First-principles data

When MoRh2 [Immm, #71] is calculated with HSE06 hybrid DFT, the lowest ω_opt(Γ) (< 0 if imaginary) is 136.4 cm-1.
When Al6ZrSn [Amm2] is calculated with PET-OMat-S (machine-learned potential), the lowest ω_opt(Γ) (< 0 if imaginary) is 53.59 cm-1.
When GePtSi [Imm2, #44] is calculated with PET-OMat-S (machine-learned potential), the lowest ω_opt(Γ) (< 0 if imaginary) is -58.64 cm-1.
We ran DFT (PBEsol) on Co6HfNbSc4 [I4/mmm, #139] and found that its lowest ω_opt(Γ) (< 0 if imaginary) is 83.34 cm-1.
We ran CHGNet 0.3.0 (machine-learned potential) on zinc-blende InP [F-43m] (+2% biaxial strain in the (110) plane, other dimensions held) and found that its lowest ω_opt(Γ) (< 0 if imaginary) is 189.8 cm-1.
When tetragonal zircon BiO4V (+2.25% biaxial strain in the (001) plane) is calculated with HISS, the lowest ω_opt(Γ) (< 0 if imaginary) is -55.03 cm-1.
When Fe4TaTi [F-43m, #216] (on the lattice of HfTiFe4) is calculated with DFT (PBEsol), the lowest ω_opt(Γ) (< 0 if imaginary) is 129.2 cm-1.
When VNi [P4/mmm] is calculated with DFT (PBEsol), the lowest ω_opt(Γ) (< 0 if imaginary) is 205.5 cm-1.
When AlAsO4 [I-4, #82] is calculated with r2SCAN meta-GGA, the lowest ω_opt(Γ) (< 0 if imaginary) is 140.9 cm-1.
We ran SevenNet-l3i5+D3(BJ) (machine-learned potential) on O3S [P21/c, #14] and found that its lowest ω_opt(Γ) (< 0 if imaginary) is 34.70 cm-1.
When MgN2SrZn [I4mm, #107] is calculated with SevenNet-l3i5 (machine-learned potential), the lowest ω_opt(Γ) (< 0 if imaginary) is -166.0 cm-1.
We ran DFT (PBEsol) on Ag3Pt2Y [Imm2, #44] and found that its lowest ω_opt(Γ) (< 0 if imaginary) is 26.57 cm-1, its electron-phonon coupling strength λ is 0.295 and its mean free path of electrons at 300 K is 8.895 nm.